Computed values

The (10-13) surface of ScBC (space group P63/mmc, #194) was studied in DFT-r2SCAN, where its work function φ equals 3.4 eV.
Within DFT-r2SCAN, the (10-14) surface of Y2MgZn3 (space group P-3m1, #164) is found to have a work function φ of 3.6 eV.
Within r2SCAN+rVV10, the (0001) surface of In3Te2 (space group R-3m, #166) is found to have a work function φ of 4.2 eV.
The (111) surface of Y2GaS (space group Cmcm, #63) was studied in r2SCAN+rVV10, where its work function φ equals 3.3 eV.
Within DFT-r2SCAN, the (201) surface of Zr2Ti2C3 (space group C2/m, #12) is found to have a work function φ of 3.4 eV.
Within r2SCAN+rVV10, the (40-3) surface of Nb2PdTe6 (space group C2/m, #12) is found to have a work function φ of 5.0 eV.
The (210) surface of BaAu3Cd2 (space group Pnma) was studied in DFT-r2SCAN, where its work function φ equals 4.0 eV.
Within r2SCAN+rVV10, the (210) surface of SrPtGe (space group P213, #198) is found to have a work function φ of 3.6 eV.
Within DFT-r2SCAN, the (112) surface of Ni12Pt3Al (space group P4/mmm, #123) is found to have a work function φ of 4.7 eV.
Within DFT-r2SCAN, the (21-31) surface of Ce6PaO12 (space group R-3) is found to have a work function φ of 2.5 eV.
The (010) surface of Ti3CO2 (space group Fddd, #70) was studied in DFT-r2SCAN, where its work function φ equals 2.5 eV.
The (310) surface of YNi4Cu8 (space group I4/mmm, #139) (no spin) was studied in DFT-r2SCAN, where its work function φ equals 4.4 eV.
Within DFT-r2SCAN, the (101) surface of HfIn (space group P4/mmm) is found to have a work function φ of 4.2 eV.
Within DFT-r2SCAN, the (10-1) surface of Nd2IrAg (space group P21/m, #11) is found to have a work function φ of 3.2 eV.
Within DFT-r2SCAN, the (121) surface of orthorhombic molybdenum hemicarbide is found to have a work function φ of 4.7 eV. In the lab, Mo2C (phase not stated) shows a work function of 4.74 eV.
The (001) surface of Mn3Si (trimanganese silicide) (space group I-4, #82) was studied in DFT-r2SCAN, where its work function φ equals 4.2 eV.
The (10-17) surface of Li2SrAl2Ge2 (space group R-3m, #166) was studied in DFT-r2SCAN, where its work function φ equals 3.9 eV.
The (0001) surface of LiSc3Rh4 (space group R-3m) was studied in DFT-r2SCAN, where its work function φ equals 3.4 eV.
The (221) surface of L12 TaRh3 (space group Pm-3m, #221) was studied in DFT-r2SCAN, where its work function φ equals 4.5 eV.
Within DFT-r2SCAN, the (011) surface of Sc2Co3Si5 (space group Ibam, #72) is found to have a work function φ of 4.3 eV.
Within DFT-r2SCAN, the (116) surface of UIr2Si2 (space group I4/mmm, #139) is found to have a work function φ of 3.9 eV.
The (11-20) surface of Nb4Ru (space group R-3m, #166) was studied in DFT-r2SCAN, where its work function φ equals 4.4 eV.
Within DFT-r2SCAN, the (100) surface of TiHg (space group P4/mmm) is found to have a work function φ of 4.1 eV.
The (118) surface of TiNb4Mo3 (space group P4/mmm, #123) was studied in DFT-r2SCAN, where its work function φ equals 3.7 eV.